trigonal GeSi₃ (P3m1, #156), (0001) in-plane biaxial strain of +1.2%; LAK; E(ε) − E(0) 4.306 meV per atom; mean in-plane stress (negative in compression) 2.662 GPa
cubic Sr₂RuH₆ (Fm3̄m, #225), (001) in-plane biaxial strain of +1%; r2SCAN; E(ε) − E(0) 0.921 meV per atom; mean in-plane stress (negative in compression) 1.193 GPa
Na2PtI6 (R-3), +3% uniaxial strain along [11-20]; rVV10; E(ε) − E(0) 1.781 meV per atom; axial stress under uniaxial loading (tensile positive) 0.546 GPa
GeS2 (P3121), -1.5% biaxial strain in the (0001) plane; PBEsol; E(ε) − E(0) 2.007 meV per atom; mean in-plane stress (negative in compression) -0.987 GPa
InSbGeTe4 (R3m), -2% biaxial strain in the (0001) plane; r2SCAN+rVV10; E(ε) − E(0) 6.535 meV per atom; mean in-plane stress (negative in compression) -1.782 GPa
monoclinic NaLi₃B₂F₁₀ (C2/m, #12), (001) plane strained biaxially by +1%, remaining dimensions unchanged; r2SCAN; E(ε) − E(0) 0.669 meV per atom; mean in-plane stress (negative in compression) 0.982 GPa
MgO, (110) in-plane biaxial strain of +1.2%; vdW-DF-cx; E(ε) − E(0) 3.140 meV per atom; mean in-plane stress (negative in compression) 4.270 GPa
orthorhombic Ru₂Cu₂Zn₃Cd (Fmmm, #69), (001) plane strained biaxially by +2%, remaining dimensions unchanged; SevenNet-0 (machine-learned potential); E(ε) − E(0) 10.18 meV per atom; mean in-plane stress (negative in compression) 5.378 GPa
rhombohedral In₂Ga₂PAs₃ (R3m, #160), (101̄0) in-plane biaxial strain of +2%; PET-OMAD-S (machine-learned potential); E(ε) − E(0) 6.904 meV per atom; mean in-plane stress (negative in compression) 2.190 GPa
wurtzite CdTe (P63mc), +3% shear strain between [11-20] and [1-100]; r2SCAN; E(ε) − E(0) 1.297 meV per atom; τ 0.400 GPa
trigonal In₂PAs (P3m1, #156), (0001) in-plane biaxial strain of -2.4%; OFR2; E(ε) − E(0) 13.66 meV per atom; mean in-plane stress (negative in compression) -3.447 GPa
orthorhombic Ta₂O₅ (Cmmm, #65), +1.2% shear deformation between [100] and [010]; PBEsol; E(ε) − E(0) 0.093 meV per atom; τ 0.163 GPa
tetragonal Mg₂CdZnO₄ (I4̄2m, #121), (001) in-plane biaxial strain of +0.8%; rev-vdW-DF2; E(ε) − E(0) 0.382 meV per atom; mean in-plane stress (negative in compression) 0.613 GPa
CsRbCaCl4 (I4mm), -1.2% biaxial strain in the (001) plane; AM05; E(ε) − E(0) 1.398 meV per atom; mean in-plane stress (negative in compression) -0.511 GPa
monoclinic ZnGaAlS₂O₂ (C2, #5), (001) in-plane biaxial strain of +2%; LDA; E(ε) − E(0) 7.109 meV per atom; mean in-plane stress (negative in compression) 3.517 GPa
cubic MnAl (Pm3̄m, #221), (111) in-plane biaxial strain of -1%; SCAN+rVV10 (remark: doubtful); E(ε) − E(0) 2.823 meV per atom
hexagonal CdHOBr (P6₃mc, #186), (0001) in-plane biaxial strain of +4.5%; r2SCAN+D3(BJ); E(ε) − E(0) 18.58 meV per atom; mean in-plane stress (negative in compression) 3.925 GPa
tetragonal Cu₂HgSnS₄ (I4̄2m, #121), +1% strain applied along the [110] axis; r2SCAN+SOC; E(ε) − E(0) 0.492 meV per atom; axial stress under uniaxial loading (tensile positive) 0.742 GPa
trigonal In₃GaAl₂N₆ (P3m1, #156), (0001) plane strained biaxially by +2.4%, remaining dimensions unchanged; AM05; E(ε) − E(0) 15.72 meV per atom; mean in-plane stress (negative in compression) 7.838 GPa
InAl6N7 (R3m), +1% uniaxial strain along [0001], other dimensions held; PBEsol; E(ε) − E(0) 1.430 meV per atom; axial stress under uniaxial loading (tensile positive) 4.086 GPa
rock-salt SnSe, -1.2% strain applied along the [110] axis; PBEsol; E(ε) − E(0) 0.711 meV per atom; axial stress under uniaxial loading (tensile positive) -0.720 GPa
4H-SnS₂ (P6₃mc, #186), (0001) in-plane biaxial strain of +2%; PET-MAD-S 1.6+D3(BJ) (machine-learned potential); E(ε) − E(0) 9.114 meV per atom; mean in-plane stress (negative in compression) 3.099 GPa
Zn2GaPN4 (I-4), +3% biaxial strain in the (001) plane; PET-MAD-S 1.6 (machine-learned potential); E(ε) − E(0) 13.93 meV per atom; mean in-plane stress (negative in compression) 6.815 GPa
Ge2BiSbSe5 (Cm), +0.5% uniaxial strain along [100]; PBEsol; E(ε) − E(0) 0.123 meV per atom; axial stress under uniaxial loading (tensile positive) 0.306 GPa